First-principles data

Formula & System & Theory & Remark & Quadrupole coupling C_Q of ¹⁷O [MHz] \\
\hline
low-density amorphous structure of InGaZnO$_{4}$ at 4.75 grams per cubic centimetre & O atom (bonded to 2 Ga and 1 Zn; 3.02 Å from the defect) at an O vacancy holding two H (charge +2; as one H on metal and a hydroxyl; the missing O was bonded to 2 In and 1 Ga; nearest metals Ga at 1.7 Å, In at 2.0 Å, In at 2.4 Å, Ga at 3.3 Å and Zn at 3.8 Å) & LAK on r²SCAN geometries & such values missed their lab check; a learned potential made the glass & 5.24 \\